PBEsol run on Cd1 Cu1 S4 Sc1 Zn1 [No. 82] (remark: doubtful) finished: mean electron effective mass = 0.34 m_e
PBE+D3(BJ) run on MoSSe [P63mc], sheet, 1 layer (remark: doubtful) finished: mean electron effective mass = 0.54 m_e
PBE+D3(BJ) run on Hf3S5Se [Cm], sheet, 2 layers (remark: doubtful) finished: mean electron effective mass = 0.42 m_e
LDA run on I4 Pb1 Sn1 [No. 10] finished: mean electron effective mass = 0.29 m_e
rVV10 run on 3R-MoSe2, 2D sheet, number of layers: 2 finished: mean electron effective mass = 0.68 m_e
optB88-vdW run on C1 O4 Si1 [No. 20] finished: mean electron effective mass = 0.58 m_e
r2SCAN run on Al1 In2 O6 Sc1 [No. 146] finished: mean electron effective mass = 0.35 m_e
PBEsol run on ordered In0.6Al0.4P [No. 160] (remark: doubtful) finished: mean electron effective mass = 0.37 m_e